First-principles data

(110) cubic BNbO₄ surface (F-43m), film thickness 5.4 Å by PBEsol => electron affinity 4.68 eV
(11-20) trigonal AgMnSe₂ surface (P-3m1), film thickness 5.6 Å by PBEsol => surface energy 0.60 J/m²